Sc₃S (Cmcm, No. 63)
functional: r2SCAN
Debye characteristic temperature from elastic data: 445.1 K

AlB3P2Sb2 (Cmm2)
functional: PET-MAD-S 1.6 (machine-learned potential)
Debye characteristic temperature from elastic data: 501.1 K

MgSc2In (Cmcm)
functional: PBEsol
Debye characteristic temperature from elastic data: 339.8 K

NbIrSi2 (Pmc21)
functional: PBEsol
Debye characteristic temperature from elastic data: 363.1 K

NaLi2VO4 (I-42m)
functional: PBEsol
Debye characteristic temperature from elastic data: 441.1 K

Ru₂Ni (I4/mmm, No. 139)
functional: HSE06
Debye characteristic temperature from elastic data: 495.8 K

Na₂CdI₄ (I4̄2m, No. 121)
functional: PBEsol
Debye characteristic temperature from elastic data: 44.07 K

WAs (P4/nmm, No. 129)
functional: PBEsol
Debye characteristic temperature from elastic data: 376.1 K

TlSnF3 (R-3)
functional: r2SCAN+rVV10
Debye characteristic temperature from elastic data: 76.96 K

Ba₂MgAl₂As₄ (C2/m, No. 12)
functional: PBEsol
Debye characteristic temperature from elastic data: 271.8 K

InGaPAs (P3m1, No. 156)
functional: r2SCAN
Debye characteristic temperature from elastic data: 320.7 K

MgY2O4 (Imma)
functional: PBEsol
Debye characteristic temperature from elastic data: 410.9 K